First-principles data

compound; symmetry; case; functional; remark; result
SrGe7N10; Pc; element: Sr; a learned potential, harmonic, on a structure that the potential relaxed and DFT didn't; -; "lowest Γ-point optical phonon frequency from a machine-learned potential (negative if imaginary) 39 cm⁻¹; maximum phonon frequency at Γ from a machine-learned interatomic potential (no NAC) 993 cm⁻¹; lowest cell-doubling zone-boundary phonon frequency (MLIP, imaginary modes shown as negative) 14 cm⁻¹; imaginary soft-mode frequency from an ML potential (most negative value, 0 if none) 0 cm⁻¹; highest phonon frequency from a machine-learned interatomic potential 1016 cm⁻¹; first moment of the normalised phonon DOS from a machine-learned potential 452 cm⁻¹"
F2O6P2Zr; P-3m1, No. 164; -; DFT-HSE06; -; calculated direct band gap 6.02 eV
samarium indium sulfide Sm3InS6; Pnnm, No. 58; -; DD-RSH-CAM; 4f levels left out; calculated VBM–CBM gap 1.93 eV
Be2SnSiAs4; I-4; -; DFT-r2SCAN; -; "D_calc 4.68 g/cm^3; energy above the convex hull of competing phases 14 meV atom⁻¹; cohesive energy 3.62 eV per atom"
LaNiAl4; Pmma; -; DFT-r2SCAN; -; formation energy from the elements -0.51 eV per atom
HfSeS; P3m1; -; r²SCAN+D4; -; magnetic moment per atom 0.00 μB/atom
beta-tungsten monoboride; -; (010) facet; DFT-r2SCAN; -; electron work function 4.57 eV
AsBiMnO5; P-1, No. 2; -; DFT-HSE06; -; "maximum atomic magnetic moment μ_max 4.21 μ_B; saturation magnetization 0.00 T; energy gain of the FM state over the most stable alternative spin configuration -4 meV per magnetic atom"